Calculated properties

crystal	symmetry	method	formation energy [eV per atom]
BiYO2Te	I4mm	LDA	-2.2